Relaxed structures from a DFT study of interstitial Be at the threading screw (c-type) dislocation in AlN (P63mc)

They can include metastable forms and reference structures, such as a clean host or a free molecule. Learned potentials proposed many of the starting structures, and made any amorphous part.

The defect in the dipole's cell (Al336BeN336, charge -1, net moment 1 μB), relaxed in r2SCAN:
673
Lattice="17.0646 -18.8737 2.4891 20.2065 18.8737 -2.4891 0 0 9.9566" pbc="T T T"
N 26.653 11.681 -1.407
N 17.389 11.676 -1.312
N 15.863 14.339 -1.278
N 20.475 11.689 -1.188
N 23.566 11.691 -1.223
N 18.934 14.4 -1.059
Al 14.232 9.909 -1.024
N 22.028 14.399 -1.02
Al 26.674 9.876 -0.87
Al 15.799 7.235 -0.827
Al 25.114 7.187 -0.76
Al 17.357 9.888 -0.758
Al 15.806 12.551 -0.802
Al 18.901 7.192 -0.653
Al 23.567 9.884 -0.686
Al 25.13 12.575 -0.66
N 20.471 17.102 -0.746
Al 17.341 4.511 -0.568
Al 23.566 4.484 -0.556
Al 22.009 7.185 -0.632
Al 20.461 9.883 -0.647
Al 18.914 12.58 -0.597
Al 22.021 12.579 -0.553
Al 20.449 4.496 -0.488
Al 17.361 15.263 -0.451
Al 20.472 15.271 -0.347
N 34.352 1.796 -0.176
N 4.914 4.512 -0.094
Al 26.505 -0.943 0.149
Al 1.805 0.884 0.128
Al 4.904 0.887 0.112
N 7.98 4.628 0.101
Al 14.103 -0.917 0.192
Al 35.956 0.874 0.198
N 9.335 2.09 0.182
Al 7.946 0.935 0.262
N 31.124 1.768 0.275
N 32.831 4.496 0.265
Al 32.789 0.845 0.392
N 9.598 7.226 0.397
Al 15.759 -3.578 0.486
Al 6.457 3.606 0.492
N 11.16 9.92 0.531
N 11.068 -4.505 0.608
N 29.787 -4.498 0.645
N 11.157 4.523 0.587
Al 29.61 -1.513 0.651
Al 11.063 1.513 0.676
N 29.714 4.513 0.684
Al 28.058 -3.804 0.845
Al 12.662 -3.526 0.826
Al 7.981 6.367 0.807
N 12.709 7.226 0.755
Al 26.593 -6.342 0.856
Al 9.449 3.789 0.887
N 28.187 7.194 0.877
N 14.262 9.923 0.879
N 12.869 1.977 1.034
Al 31.302 3.549 0.976
N 26.638 9.878 1.03
N 7.989 -4.486 1.07
N 28.124 1.836 1.096
N 26.594 4.516 1.086
N 14.276 4.569 1.09
N 15.814 7.224 1.074
N 25.076 7.195 1.137
N 17.37 9.9 1.14
N 15.834 12.602 1.09
Al 11.134 -6.289 1.187
N 31.422 -1.904 1.161
N 9.572 -1.732 1.239
Al 11.118 6.326 1.163
N 18.9 7.185 1.247
N 23.547 9.896 1.214
N 25.104 12.595 1.242
Al 9.575 -8.996 1.328
Al 29.746 -6.266 1.265
N 17.337 4.482 1.332
N 23.528 4.479 1.346
Al 29.777 6.285 1.29
N 21.992 7.184 1.269
Al 12.675 9.025 1.311
N 20.459 9.891 1.253
N 18.929 12.599 1.301
N 22.015 12.598 1.346
N 4.918 -4.477 1.367
N 20.433 4.476 1.413
N 17.407 15.304 1.44
Al 9.572 -3.616 1.523
N 6.442 -1.773 1.547
N 25.059 1.781 1.498
Al 28.182 3.644 1.518
Al 28.224 8.977 1.471
Al 14.229 11.722 1.476
Al 8.024 -6.303 1.562
N 15.758 1.757 1.568
N 18.865 1.774 1.647
N 21.969 1.773 1.636
Al 12.7 3.698 1.555
Al 26.653 6.304 1.624
Al 14.233 6.361 1.57
Al 15.787 9.023 1.622
N 20.483 15.298 1.551
Al 31.355 -3.628 1.67
N 3.368 -1.77 1.699
N 34.406 -1.76 1.716
Al 25.108 8.981 1.718
Al 26.662 11.648 1.676
Al 29.568 0.984 1.753
Al 17.331 6.305 1.806
Al 23.552 6.289 1.841
Al 18.898 8.989 1.802
Al 22.007 8.984 1.835
Al 17.355 11.69 1.765
Al 15.798 14.396 1.776
Al 6.481 -3.609 1.934
N 20.384 -0.922 1.944
N 23.45 -0.93 1.94
Al 15.765 3.616 1.905
Al 25.099 3.603 1.909
Al 20.443 6.292 1.899
Al 20.463 11.679 1.889
Al 23.568 11.679 1.856
N 17.279 -0.926 1.973
N 26.398 -0.926 1.991
N 1.803 0.924 2.028
N 4.908 0.934 2.018
Al 18.92 14.371 2.021
Al 3.374 -3.602 2.103
N 14.079 -0.971 2.111
N 7.952 0.949 2.128
Al 26.588 0.896 2.123
N 35.95 0.925 2.093
Al 18.877 3.605 2.056
Al 21.989 3.599 2.056
Al 22.026 14.372 2.058
N 18.854 -3.612 2.238
N 21.962 -3.617 2.238
Al 7.889 -0.878 2.24
Al 10.671 -0.699 2.216
N 29.227 -0.737 2.195
Al 14.128 0.954 2.18
Al 17.305 0.915 2.319
Al 20.419 0.912 2.334
Al 23.528 0.909 2.289
N 32.764 0.926 2.298
Al 20.49 17.065 2.326
N 18.866 -14.379 2.359
N 20.417 -6.299 2.421
N 15.741 -3.617 2.381
N 25.073 -3.626 2.36
Al 32.752 -0.991 2.405
Al 1.814 -0.911 2.415
Al 4.906 -0.908 2.361
Al 35.965 -0.918 2.438
N 10.979 1.018 2.444
N 6.476 3.63 2.398
N 15.74 -14.386 2.47
N 17.31 -11.694 2.534
N 20.422 -11.68 2.494
N 18.866 -8.994 2.521
N 21.973 -8.978 2.544
N 17.309 -6.302 2.486
N 23.533 -6.306 2.504
N 23.52 -11.638 2.605
N 15.762 -9.007 2.642
Al 18.845 -1.78 2.64
Al 21.931 -1.782 2.635
N 14.198 -11.687 2.719
N 25.096 -8.986 2.72
N 14.205 -6.341 2.694
N 12.634 -3.679 2.731
N 28.169 -3.695 2.692
Al 15.727 -1.765 2.717
Al 24.963 -1.782 2.716
Al 3.356 1.784 2.703
N 9.553 3.712 2.746
N 8.026 6.342 2.707
N 26.641 -6.315 2.757
Al 27.9 -1.84 2.773
Al 6.439 1.794 2.79
Al 17.316 -15.301 2.916
Al 20.422 -15.293 2.878
N 12.645 -8.996 2.899
Al 20.413 -4.479 2.887
Al 34.386 1.742 2.873
N 31.285 3.656 2.868
N 11.084 -11.681 3.018
Al 17.317 -4.481 2.956
Al 23.516 -4.484 2.952
Al 4.908 4.492 2.981
Al 14.205 -15.315 3.106
Al 18.874 -12.6 3.052
Al 21.97 -12.58 3.088
Al 20.423 -9.886 3.108
Al 18.873 -7.187 3.064
Al 21.969 -7.174 3.079
N 11.087 -6.305 3.088
Al 9.493 1.868 3.054
N 11.159 6.299 3.064
Al 15.77 -12.608 3.165
Al 17.329 -9.905 3.155
Al 23.513 -9.859 3.216
N 9.539 -8.992 3.227
Al 15.785 -7.21 3.196
N 29.793 -6.228 3.168
Al 14.237 -4.54 3.175
Al 26.605 -4.498 3.224
Al 7.977 4.54 3.232
N 29.739 6.297 3.191
N 12.711 8.998 3.211
Al 14.228 -9.901 3.342
Al 25.068 -7.182 3.253
Al 12.721 -1.957 3.318
Al 32.884 4.508 3.318
Al 12.669 -12.599 3.416
N 9.432 -3.722 3.392
Al 31.364 1.905 3.443
N 28.094 3.71 3.41
N 28.196 8.985 3.371
N 14.268 11.708 3.373
Al 26.638 -9.851 3.463
Al 12.68 -7.208 3.486
N 7.965 -6.329 3.463
N 12.666 3.54 3.452
N 14.246 6.289 3.465
N 26.613 6.323 3.525
Al 9.567 7.219 3.467
N 15.808 8.994 3.52
Al 11.125 -9.902 3.638
Al 28.198 -7.146 3.562
N 31.397 -3.491 3.569
N 29.611 1.263 3.635
N 25.088 8.991 3.618
Al 11.128 9.928 3.608
N 26.646 11.667 3.577
Al 11.104 -4.519 3.674
Al 29.752 -4.405 3.743
Al 11.074 4.519 3.684
N 17.344 6.278 3.705
N 23.534 6.278 3.743
N 18.913 8.975 3.701
N 22.005 8.981 3.736
N 17.389 11.675 3.66
N 15.887 14.367 3.663
Al 9.572 -7.214 3.848
N 6.443 -3.573 3.844
N 10.965 -1.359 3.808
Be 29.505 -0.505 3.848
N 15.779 3.572 3.796
N 25.064 3.581 3.818
Al 29.753 4.498 3.764
N 20.443 6.274 3.799
Al 12.663 7.217 3.843
N 20.476 11.686 3.79
N 23.564 11.695 3.756
Al 28.217 7.192 3.95
N 18.95 14.388 3.922
N 3.361 -3.572 4.002
N 26.548 0.882 3.989
N 18.877 3.578 3.954
N 21.974 3.575 3.956
Al 14.225 9.916 3.955
N 22.037 14.399 3.959
N 7.913 -0.86 4.086
N 14.117 0.873 4.094
Al 14.195 4.504 4.144
Al 15.774 7.207 4.149
Al 26.668 9.87 4.113
Al 7.978 -4.596 4.187
Al 9.293 -2.053 4.214
N 17.296 0.881 4.212
N 20.411 0.883 4.233
N 23.504 0.878 4.191
Al 27.996 2 4.159
Al 26.618 4.563 4.198
Al 25.095 7.206 4.222
Al 17.349 9.883 4.216
Al 15.814 12.569 4.153
N 20.519 17.101 4.228
N 1.828 -0.876 4.312
N 4.899 -0.872 4.259
N 36.026 -0.87 4.327
N 32.974 -0.839 4.321
Al 12.453 1.778 4.25
Al 18.888 7.188 4.323
Al 21.998 7.189 4.348
Al 20.456 9.882 4.331
Al 23.56 9.89 4.293
Al 25.13 12.578 4.318
Al 4.918 -4.505 4.445
Al 17.31 4.502 4.407
Al 23.54 4.496 4.426
Al 18.916 12.572 4.382
Al 22.022 12.58 4.426
N 18.871 -1.811 4.539
N 21.969 -1.812 4.535
Al 20.431 4.497 4.49
Al 17.386 15.259 4.522
N 15.793 -1.823 4.611
N 25.073 -1.805 4.613
N 28.212 -1.744 4.608
N 3.386 1.813 4.603
Al 15.7 1.811 4.588
Al 25.076 1.803 4.606
Al 20.486 15.27 4.627
Al 6.447 -1.806 4.686
Al 31.347 -1.652 4.693
N 6.523 1.816 4.691
Al 18.855 1.811 4.716
Al 21.974 1.807 4.714
N 17.313 -15.267 4.816
N 20.428 -15.26 4.779
N 20.426 -4.501 4.787
Al 3.371 -1.808 4.784
Al 34.471 -1.814 4.763
N 34.445 1.826 4.771
N 17.32 -4.51 4.855
N 23.55 -4.5 4.854
N 9.7 1.869 4.911
N 4.939 4.503 4.884
N 14.19 -15.278 5
N 18.876 -12.581 4.952
N 21.987 -12.564 4.989
N 20.432 -9.883 5.009
N 18.876 -7.198 4.964
N 21.989 -7.184 4.98
Al 17.335 -0.878 5.046
Al 20.423 -0.881 5.025
Al 23.52 -0.874 5.038
Al 26.681 -0.885 5.048
N 15.758 -12.587 5.064
N 17.325 -9.904 5.055
N 23.544 -9.863 5.115
N 15.783 -7.235 5.095
N 25.114 -7.18 5.15
N 14.262 -4.619 5.071
N 26.701 -4.466 5.113
Al 1.829 0.885 5.106
Al 4.942 0.885 5.101
N 8.057 4.527 5.122
Al 17.309 -17.099 5.228
N 14.208 -9.892 5.242
N 12.912 -2.078 5.15
Al 14.3 -0.922 5.22
Al 8.134 0.93 5.192
Al 36 0.879 5.172
N 32.882 4.569 5.218
N 12.65 -12.562 5.31
Al 18.879 -3.578 5.317
Al 21.982 -3.578 5.313
N 31.478 1.998 5.273
Al 18.872 -14.398 5.436
N 26.673 -9.864 5.361
N 12.65 -7.213 5.388
Al 15.786 -3.595 5.447
Al 25.09 -3.564 5.444
Al 32.942 0.906 5.384
N 9.609 7.211 5.365
Al 15.765 -14.409 5.546
N 11.094 -9.896 5.538
N 28.246 -7.165 5.457
Al 20.429 -6.276 5.5
Al 6.481 3.589 5.486
N 11.157 9.902 5.508
Al 17.328 -11.704 5.612
Al 20.424 -11.686 5.572
Al 18.879 -8.988 5.598
Al 21.974 -8.969 5.625
Al 17.335 -6.289 5.56
Al 23.534 -6.269 5.587
N 11.091 -4.51 5.572
N 29.833 -4.417 5.642
N 11.176 4.518 5.578
Al 23.514 -11.656 5.692
Al 15.792 -9.011 5.722
N 9.543 -7.206 5.748
Al 11.189 -1.492 5.655
N 29.737 4.502 5.668
N 12.704 7.209 5.74
Al 14.231 -11.69 5.794
Al 25.085 -8.963 5.797
Al 14.266 -6.352 5.788
Al 26.65 -6.248 5.82
Al 28.213 -3.399 5.762
Al 29.8 1.231 5.772
Al 9.581 3.544 5.807
Al 8.02 6.309 5.778
Al 12.799 -3.774 5.86
N 28.188 7.202 5.85
N 14.263 9.898 5.854
Al 12.679 -9.004 5.978
N 9.384 -1.962 6.025
N 28.035 1.901 5.99
Al 31.399 3.683 6.004
N 14.264 4.499 6.027
N 15.809 7.199 6.046
N 26.649 9.898 6.013
Al 11.124 -11.691 6.101
N 7.977 -4.553 6.09
N 26.613 4.529 6.098
N 25.082 7.203 6.121
N 17.378 9.872 6.115
N 15.866 12.533 6.052
Al 11.133 -6.308 6.154
Al 29.74 -6.216 6.233
N 12.678 1.75 6.193
Al 11.115 6.304 6.153
N 18.905 7.177 6.224
N 21.998 7.181 6.249
N 20.464 9.887 6.232
N 23.552 9.9 6.193
N 25.115 12.606 6.218
Al 9.577 -9.001 6.305
N 4.92 -4.472 6.345
N 17.339 4.483 6.31
N 23.54 4.468 6.327
Al 29.776 6.29 6.26
Al 12.675 9.009 6.288
N 18.935 12.588 6.283
N 22.022 12.6 6.325
N 20.441 4.472 6.392
Al 28.23 8.986 6.45
Al 14.239 11.692 6.441
N 17.406 15.284 6.427
Al 9.553 -3.68 6.547
N 25.102 1.735 6.511
N 15.807 1.784 6.492
Al 12.678 3.632 6.483
Al 28.2 3.63 6.547
Al 14.228 6.315 6.524
N 20.492 15.298 6.526
Al 8.019 -6.344 6.566
N 31.591 -1.797 6.567
N 6.497 -1.744 6.581
N 18.884 1.775 6.618
N 21.989 1.766 6.617
Al 26.66 6.315 6.616
Al 15.787 9.001 6.594
Al 31.392 -3.635 6.659
N 3.396 -1.767 6.684
N 34.557 -1.782 6.66
Al 25.116 8.992 6.698
Al 17.374 11.651 6.744
Al 26.685 11.681 6.654
Al 17.334 6.302 6.783
Al 23.56 6.284 6.82
Al 18.907 8.977 6.781
Al 22.014 8.983 6.813
Al 23.578 11.685 6.834
Al 15.865 14.27 6.783
Al 6.489 -3.604 6.913
N 20.426 -0.923 6.924
N 23.536 -0.935 6.93
Al 15.773 3.619 6.882
Al 25.117 3.584 6.887
Al 20.449 6.288 6.878
Al 20.472 11.676 6.868
N 26.735 -1.024 6.988
N 17.331 -0.925 6.951
N 1.831 0.926 7.008
N 4.953 0.935 6.997
Al 18.884 3.605 7.03
Al 21.999 3.594 7.036
Al 18.933 14.365 6.997
Al 22.037 14.374 7.036
N 17.335 -17.062 7.128
Al 3.383 -3.6 7.085
N 14.296 -0.932 7.084
Al 26.717 0.883 7.103
N 35.991 0.926 7.08
N 8.16 0.983 7.113
N 18.873 -3.612 7.218
N 21.982 -3.618 7.212
Al 8.128 -0.941 7.184
Al 30.238 -0.666 7.2
Al 11.565 0.736 7.175
Al 14.354 0.895 7.192
N 18.881 -14.377 7.337
N 25.098 -3.637 7.336
Al 4.951 -0.905 7.344
Al 17.345 0.916 7.292
Al 20.439 0.911 7.313
Al 23.555 0.903 7.28
N 32.903 0.933 7.263
Al 20.5 17.061 7.313
N 15.764 -14.371 7.446
N 20.426 -6.301 7.4
N 15.767 -3.619 7.353
N 11.278 -0.981 7.409
Al 1.848 -0.909 7.397
Al 33.078 -0.909 7.376
Al 36.046 -0.916 7.426
N 6.497 3.625 7.382
N 17.32 -11.689 7.512
N 20.433 -11.684 7.473
N 18.873 -8.994 7.499
N 21.983 -8.987 7.524
N 17.319 -6.305 7.462
N 23.54 -6.305 7.486
N 23.544 -11.669 7.588
N 15.769 -8.999 7.622
Al 18.88 -1.781 7.622
Al 21.98 -1.785 7.61
Al 25.106 -1.784 7.649
N 14.215 -11.662 7.694
N 25.102 -8.993 7.694
N 14.221 -6.326 7.688
N 26.659 -6.328 7.707
N 12.693 -3.693 7.719
N 28.234 -3.668 7.688
Al 15.804 -1.782 7.738
N 29.782 1.092 7.741
Al 3.383 1.785 7.677
Al 6.511 1.776 7.725
N 9.609 3.693 7.713
N 8.038 6.348 7.67
Al 17.331 -15.297 7.893
Al 20.439 -15.293 7.856
N 12.648 -8.987 7.877
Al 17.332 -4.485 7.93
Al 20.428 -4.48 7.865
Al 23.531 -4.478 7.936
Al 34.433 1.774 7.876
N 31.334 3.657 7.894
Al 18.882 -12.598 8.03
N 11.091 -11.67 8.003
Al 18.881 -7.187 8.042
Al 12.753 -1.846 8.015
Al 4.919 4.484 7.963
Al 14.23 -15.291 8.068
Al 15.78 -12.596 8.141
Al 21.982 -12.589 8.069
Al 17.334 -9.9 8.134
Al 20.429 -9.889 8.087
Al 21.977 -7.179 8.057
N 11.092 -6.279 8.055
N 29.786 -6.285 8.135
Al 26.632 -4.512 8.146
N 11.162 6.316 8.054
Al 23.526 -9.877 8.19
N 9.542 -8.974 8.206
Al 15.796 -7.205 8.183
Al 25.08 -7.186 8.217
Al 14.268 -4.523 8.202
Al 28.194 -1.932 8.242
Al 8.005 4.551 8.161
N 29.741 6.287 8.159
N 12.714 9.002 8.189
Al 14.235 -9.886 8.322
Al 31.317 1.83 8.285
Al 9.519 1.972 8.304
Al 32.913 4.505 8.328
N 28.199 8.98 8.349
N 14.273 11.691 8.346
Al 12.695 -12.56 8.398
Al 26.637 -9.869 8.437
N 9.584 -3.518 8.446
N 28.189 3.565 8.44
N 12.818 3.737 8.354
N 14.287 6.342 8.425
Al 12.683 -7.196 8.459
Al 28.19 -7.17 8.54
N 8.005 -6.271 8.461
N 31.47 -3.769 8.515
N 26.641 6.283 8.511
Al 9.568 7.216 8.451
N 15.821 9.007 8.496
Al 11.126 -9.89 8.619
Al 11.144 4.53 8.643
N 25.099 8.982 8.596
Al 11.126 9.909 8.588
Al 11.176 -4.498 8.671
Al 29.777 -4.497 8.712
Al 29.787 4.495 8.747
N 17.358 6.286 8.687
N 23.547 6.268 8.719
N 18.919 8.977 8.682
N 22.01 8.979 8.713
Al 9.589 -7.194 8.838
N 6.473 -3.559 8.804
N 29.931 -1.376 8.818
N 11.278 1.384 8.778
N 15.81 3.585 8.792
N 25.091 3.555 8.781
N 20.454 6.274 8.778
Al 12.68 7.227 8.811
N 18.898 3.578 8.93
N 21.992 3.571 8.934
Al 28.227 7.184 8.934
N 3.378 -3.571 8.983
N 26.695 0.818 9.009
N 14.331 0.876 9.04
Al 8.059 -4.487 9.144
N 8.136 -0.859 9.1
Al 28.377 1.754 9.098
Al 14.276 4.608 9.143
N 4.953 -0.871 9.236
N 33.012 -0.874 9.226
N 17.352 0.881 9.192
N 20.437 0.881 9.212
N 23.545 0.871 9.174
Al 12.954 2.069 9.178
Al 26.671 4.488 9.154
Al 31.588 -2.043 9.269
Al 9.806 -1.761 9.258
N 1.841 -0.879 9.295
N 36.026 -0.883 9.325
Al 4.947 -4.494 9.421
N 25.004 -1.851 9.534
N 18.84 -1.81 9.521
N 21.939 -1.82 9.504
Al 6.554 -1.799 9.6
N 15.71 -1.807 9.64
N 3.356 1.813 9.577
N 6.445 1.832 9.621
Al 15.806 1.817 9.628
Al 25.156 1.787 9.555
Al 18.892 1.812 9.702
Al 22.004 1.804 9.692
N 17.327 -15.263 9.794
N 20.442 -15.26 9.756
N 17.293 -4.502 9.833
N 20.408 -4.502 9.766
N 23.518 -4.515 9.835
Al 3.402 -1.806 9.755
Al 34.475 -1.824 9.778
N 18.877 -12.578 9.93
N 18.863 -7.195 9.943
N 12.529 -1.855 9.874
N 14.214 -15.263 9.972
N 15.763 -12.579 10.042
N 21.989 -12.573 9.969
N 17.317 -9.893 10.034
N 20.426 -9.885 9.988
N 21.973 -7.192 9.957
N 26.58 -4.638 10.043
Al 17.295 -0.876 10.035
Al 20.403 -0.883 10.001
Al 23.488 -0.891 9.996
N 23.533 -9.877 10.088
N 15.757 -7.204 10.08
N 25.078 -7.23 10.119
N 14.18 -4.517 10.093
N 27.889 -2.119 10.071
Al 17.335 -17.092 10.208
N 14.204 -9.885 10.222
N 12.659 -12.564 10.298
N 26.667 -9.874 10.341
Al 18.861 -3.577 10.295
Al 21.963 -3.58 10.293
Al 18.882 -14.395 10.414
N 12.635 -7.202 10.357
N 28.227 -7.191 10.448
Al 25.064 -3.598 10.409
Al 15.779 -14.398 10.523
Al 20.426 -11.688 10.549
N 11.093 -9.892 10.517
Al 17.322 -6.28 10.543
Al 20.418 -6.277 10.478
Al 17.329 -11.696 10.59
Al 18.874 -8.985 10.577
Al 21.969 -8.975 10.6
Al 23.519 -6.284 10.559
Al 23.516 -11.665 10.662
Al 15.781 -8.993 10.701
N 9.546 -7.197 10.735
Al 14.235 -11.684 10.778
Al 25.067 -8.991 10.775
Al 14.225 -6.297 10.759
Al 12.676 -8.992 10.955
Al 11.125 -11.692 11.075
N 17.302 -17.067 12.109
